We ran DFT (PBEsol) on SrMnF6 (P312) (remark: doubtful) and found that its hole conductivity effective mass (directional harmonic mean) is 6.190 mₑ.

We ran r2SCAN meta-GGA on HfZrTiN2 (Cm) and found that its formation energy from the elements is -1.7 eV/atom.

We ran MEAM (force field) on FePd₇ (#225) ((110) biaxial strain, ε = +2.25%) and found that its strain energy Es is 11.10 meV/atom and its direction-averaged in-plane stress σip (positive for tension) is 5.381 GPa.

We ran DFT (PBEsol) on Al₂Ga₂InP₅ (#20) and found that its formation energy from the elements is -0.4 eV/atom.